Calculated properties

PBEsol with a finer k-mesh on r²SCAN+rVV10 geometries predicts that the short-circuited Mo(110)/Pca2_1-Hf$_{0.5}$Zr$_{0.5}$O$_2$(001)/Mo(110) heterostructure (8 cation planes, ordered cation sublattice, film's in-plane lattice imposed on bcc Mo, abrupt monodomain model, top interface with Y on all outermost cation sites and a deficit of 1/2 O per such site, P (from cubic fluorite) pointing toward the bottom interface) (remark: the same calculation in HSE06 missed its lab check) has an electron barrier (interface that the polarization points away from) of 2.68 eV, an electron barrier (interface that the polarization points toward) of 1.13 eV, a hole barrier (interface that the polarization points away from) of 1.33 eV and a hole barrier (interface that the polarization points toward) of 2.88 eV.
LDA on r²SCAN+rVV10 geometries gives the short-circuited W(110)/Pca2_1-Hf$_{0.5}$Zr$_{0.5}$O$_2$(001)/W(110) heterostructure (8 cation layers thick, ordered alloy, bcc W strained to match the film, abrupt interfaces, single domain, polarization relative to cubic fluorite, 1/2 extra O per outermost cation at the top interface, P pointing away from that interface) (remark: the same calculation in HSE06 missed its lab check) an electron barrier (interface that the polarization points away from) of 1.38 eV, an electron barrier (interface that the polarization points toward) of 1.55 eV, a hole barrier (interface that the polarization points away from) of 2.61 eV and a hole barrier (interface that the polarization points toward) of 2.44 eV.
HSE06 band edges on the r²SCAN+rVV10 line-up predicts that a shorted ferroelectric capacitor with P4mm BaTiO$_3$(001) meeting the terminal Ir plane of IrAl(001) at both interfaces (16 cation planes thick, ending in TiO2 below and BaO above, CsCl-type IrAl strained to fit the film, abrupt single-domain model, polarized away from the top interface) (remark: this method missed its lab check; the electrode is strained by up to 6.2%; carriers spilled into the film in r2SCAN+rVV10, so barriers and fields reflect a pinned band edge, not the interface) has an electron barrier (interface that the polarization points away from) of 0.18 eV, an electron barrier (interface that the polarization points toward) of 0.28 eV, a hole barrier (interface that the polarization points away from) of 3.16 eV and a hole barrier (interface that the polarization points toward) of 3.05 eV.
r²SCAN+rVV10 gives a shorted capacitor of tetragonal (P4mm) PbTiO3 (001) between SrO-ended SrRuO3(001) electrodes (17 cation planes thick, ending in TiO2, cubic perovskite SrRuO3 strained to fit the film, abrupt single-domain model, with Hf in place of all the outermost cations at its top interface, polarized toward the top interface) (remark: the same calculation in HSE06 missed its lab check; sensitive to spin; a band edge is near the Fermi level in r2SCAN+rVV10, so carriers may spill into the film) an electron barrier (interface that the polarization points away from) of 1.68 eV, an electron barrier (interface that the polarization points toward) of 0.19 eV, a hole barrier (interface that the polarization points away from) of 0.28 eV and a hole barrier (interface that the polarization points toward) of 1.77 eV.
RPBE on r²SCAN+rVV10 geometries gives a shorted capacitor of wurtzite Al0.67Sc0.33N (0001) on Ti-ended TiN(111) and under Al(111) (8 cation planes thick, ordered alloy with zigzag chains of the rarer cation, rock-salt TiN and fcc Al strained to fit the film, abrupt single-domain model, polarized away from the top interface) (remark: the same calculation in HSE06 missed its lab check; the bottom electrode is strained by up to 5.6%; an electrode reconstructed) an electron barrier (interface that the polarization points away from) of 1.01 eV, an electron barrier (interface that the polarization points toward) of 1.65 eV, a hole barrier (interface that the polarization points away from) of 2.10 eV and a hole barrier (interface that the polarization points toward) of 1.46 eV.
RPBE on r²SCAN+rVV10 geometries predicts that the CoSi$_2$(001)/Pca2_1-Hf$_{0.5}$Zr$_{0.5}$O$_2$(001)/CoSi$_2$(001) junction in short circuit with Si termination of both electrodes (ordered alloy slab spanning 6 cation planes, fluorite-phase CoSi$_2$ constrained to the film's in-plane lattice, one domain, abrupt interfaces, polarization defined against cubic fluorite) (remark: the same calculation in HSE06 missed its lab check; the electrode is strained by up to 5.1%; the film is so thin that its interfaces distort its middle) has an electron barrier (interface that the polarization points away from) of 1.37 eV, an electron barrier (interface that the polarization points toward) of 1.31 eV, a hole barrier (interface that the polarization points away from) of 2.82 eV and a hole barrier (interface that the polarization points toward) of 2.89 eV.
LDA on r²SCAN+rVV10 geometries gives (0001)-oriented wurtzite AlN between short-circuited nitrogen-terminated HfN(111) electrodes (single-domain slab with 8 cation planes, HfN in the NaCl structure strained to fit it, atomically abrupt interfaces) (remark: the same calculation in HSE06 missed its lab check) an electron barrier (interface that the polarization points away from) of 0.90 eV, an electron barrier (interface that the polarization points toward) of 2.49 eV, a hole barrier (interface that the polarization points away from) of 3.45 eV and a hole barrier (interface that the polarization points toward) of 1.87 eV.
LDA on r²SCAN+rVV10 geometries predicts that a shorted capacitor of polar (Pca21) Hf0.5Zr0.5O2 (001) on W(110) and under Mo(110) (8 cation planes thick, ordered alloy, bcc W and bcc Mo strained to fit the film, abrupt single-domain model, polarization counted from cubic fluorite, polarized away from the top interface) (remark: the same calculation in HSE06 missed its lab check; sensitive to the k-mesh) has an electron barrier (interface that the polarization points away from) of 1.36 eV, an electron barrier (interface that the polarization points toward) of 1.55 eV, a hole barrier (interface that the polarization points away from) of 2.63 eV and a hole barrier (interface that the polarization points toward) of 2.44 eV.
PBEsol on r²SCAN+rVV10 geometries predicts that (0001)-oriented wurtzite GaN between short-circuited silicon-terminated NiSi$_2$(111) electrodes (8-cation-layer film, CaF2-type NiSi$_2$ strained to the film lattice, abrupt monodomain model) (remark: the same calculation in HSE06 missed its lab check; carriers spilled into the film in r2SCAN+rVV10, so barriers and fields reflect a pinned band edge, not the interface; in GaN, electron barriers came out too high and hole barriers too low) has an electron barrier (interface that the polarization points away from) of -0.34 eV, an electron barrier (interface that the polarization points toward) of 0.64 eV, a hole barrier (interface that the polarization points away from) of 2.23 eV and a hole barrier (interface that the polarization points toward) of 1.26 eV.
RPBE on r²SCAN+rVV10 geometries predicts that the short-circuited Ru(0001)/Pca2_1-Hf$_{0.5}$Zr$_{0.5}$O$_2$(111)/Ru(0001) heterostructure (single-domain ordered-alloy slab with 6 cation planes, hexagonal close-packed ruthenium strained to match it, abrupt contacts, P = 0 for cubic fluorite, hydrogen excess of 1/2 per outermost cation at the top contact, P directed away from it) (remark: the same calculation in HSE06 missed its lab check) has an electron barrier (interface that the polarization points away from) of 1.69 eV, an electron barrier (interface that the polarization points toward) of 1.81 eV, a hole barrier (interface that the polarization points away from) of 2.43 eV and a hole barrier (interface that the polarization points toward) of 2.31 eV.
r²SCAN+rVV10 predicts that the Al(111)/wz-Ga$_{0.67}$Sc$_{0.33}$N(0001)/Al(111) heterostructure under short-circuit conditions (8 cation planes thick, ordered alloy with zigzag chains of the rarer cation, fcc Al strained to fit the film, single domain) (remark: the same calculation in HSE06 missed its lab check; an electrode reconstructed; an interface reacted) has an electron barrier (interface that the polarization points away from) of 1.18 eV, an electron barrier (interface that the polarization points toward) of 1.45 eV, a hole barrier (interface that the polarization points away from) of 2.30 eV and a hole barrier (interface that the polarization points toward) of 2.02 eV.
PBEsol with a finer k-mesh on r²SCAN+rVV10 geometries predicts that a shorted capacitor of wurtzite Al0.67Sc0.33N (0001) between Hf(0001) electrodes (8 cation planes thick, ordered alloy with zigzag chains of the rarer cation, hcp Hf strained to fit the film, single domain) (remark: the same calculation in HSE06 missed its lab check; an interface reacted; a band edge is near the Fermi level in r2SCAN+rVV10, so carriers may spill into the film) has an electron barrier (interface that the polarization points away from) of -0.01 eV, an electron barrier (interface that the polarization points toward) of 0.64 eV, a hole barrier (interface that the polarization points away from) of 2.72 eV and a hole barrier (interface that the polarization points toward) of 2.06 eV.
RPBE on r²SCAN+rVV10 geometries predicts that (0001)-oriented wurtzite Al$_{0.75}$Sc$_{0.25}$N between short-circuited tantalum-terminated TaN(111) electrodes (8 cation layers thick, ordered alloy with minority cations in zigzag chains, rock-salt TaN strained to match the film, abrupt interfaces, single domain) (remark: the same calculation in HSE06 missed its lab check; an electrode reconstructed) has an electron barrier (interface that the polarization points away from) of 1.31 eV, an electron barrier (interface that the polarization points toward) of 1.53 eV, a hole barrier (interface that the polarization points away from) of 2.42 eV and a hole barrier (interface that the polarization points toward) of 2.20 eV.
r²SCAN+rVV10 predicts that the Pt(111)/wz-Al$_{0.67}$Sc$_{0.33}$N(0001)/Pt(111) heterostructure under short-circuit conditions (6 cation monolayers, chemically ordered with zigzag rows of the minor cation, single-domain state, abrupt contacts to fcc Pt strained onto the film) (remark: the same calculation in HSE06 missed its lab check; the film is so thin that its interfaces distort its middle) has an electron barrier (interface that the polarization points away from) of 1.99 eV, an electron barrier (interface that the polarization points toward) of 2.20 eV, a hole barrier (interface that the polarization points away from) of 1.37 eV and a hole barrier (interface that the polarization points toward) of 1.16 eV.
PBEsol on r²SCAN+rVV10 geometries predicts that a shorted capacitor of wurtzite GaN (0001) between Ir(111) electrodes (8 cation planes thick, fcc Ir strained to fit the film, abrupt single-domain model) (remark: the same calculation in HSE06 missed its lab check; in GaN, electron barriers came out too high and hole barriers too low) has an electron barrier (interface that the polarization points away from) of 0.81 eV, an electron barrier (interface that the polarization points toward) of 1.33 eV, a hole barrier (interface that the polarization points away from) of 1.10 eV and a hole barrier (interface that the polarization points toward) of 0.57 eV.
LDA on r²SCAN+rVV10 geometries predicts that a (001)-oriented SrRuO$_3$/P4mm-BaTiO$_3$/SrRuO$_3$ heterostructure with SrO-terminated electrodes under short-circuit boundary conditions (film: 17 cation layers, termination: TiO$_2$, biaxial strain: -2.2%, electrodes: SrRuO$_3$ (cubic perovskite) strained to the film, model: abrupt single-domain) (remark: the same calculation in HSE06 missed its lab check; sensitive to spin; a band edge is near the Fermi level in r2SCAN+rVV10, so carriers may spill into the film) has an electron barrier (interface that the polarization points away from) of 1.00 eV, an electron barrier (interface that the polarization points toward) of -0.13 eV, a hole barrier (interface that the polarization points away from) of 0.79 eV and a hole barrier (interface that the polarization points toward) of 1.93 eV.